DFT results

## Al₃Cu₁₂Si (space group P4/mmm)
DFT (r2SCAN) results
ρ × λ (worst axis): 9.46 ×10⁻¹⁶ Ω m²

## Ge₂LaNi₄ (space group I4/mcm)
DFT (r2SCAN) results
ρ × λ (worst axis): 19.4 ×10⁻¹⁶ Ω m²

## IrNi₈Sc₃ (space group R3m)
DFT (r2SCAN) results
ρ × λ (worst axis): 20.7 ×10⁻¹⁶ Ω m²
spin polarization P of the electric current: 21 %

## ScNi6Si4 (space group P-6m2)
DFT (r2SCAN) results
ρ × λ (worst axis): 23.0 ×10⁻¹⁶ Ω m²

## Ni3Al2 (space group Fdd2)
DFT (r2SCAN) results
ρ × λ (worst axis): 24.3 ×10⁻¹⁶ Ω m²

## AuS₂Sb₂ (space group P2₁/m)
r2SCAN+rVV10 results
ρ × λ (worst axis): 496 ×10⁻¹⁶ Ω m²

## Cu₂La₂Pd (space group C2/m)
DFT (r2SCAN) results
ρ × λ (worst axis): 31.1 ×10⁻¹⁶ Ω m²

## Ti4WC4N (space group R-3m)
DFT (r2SCAN) results
ρ × λ (worst axis): 13.0 ×10⁻¹⁶ Ω m²

## AgRu₅Sc₆ (space group Immm)
DFT (r2SCAN) results
ρ × λ (worst axis): 11.5 ×10⁻¹⁶ Ω m²

## AlNb₂Zr (space group Cmcm)
DFT (r2SCAN) results
ρ × λ (worst axis): 19.5 ×10⁻¹⁶ Ω m²

## InLaSb₂ (space group P4/mmm)
r2SCAN+rVV10 results
ρ × λ (worst axis): 16.5 ×10⁻¹⁶ Ω m²

## GaRu₂Sc₈ (space group Imm2)
DFT (r2SCAN) results
ρ × λ (worst axis): 74.3 ×10⁻¹⁶ Ω m²